| Formula | Space group | Theory | Result |
|---|---|---|---|
| Pb2Th5O11F2 | #44 | r2SCAN | magnetic moment per atom 0.0 Bohr magnetons per atom |
| TlRuBrF5 | P21/m | r²SCAN+rVV10 | D_calc 5.87 g/cm³; ΔE vs. competing phases 22 meV atom⁻¹; E_coh 3.67 eV per atom |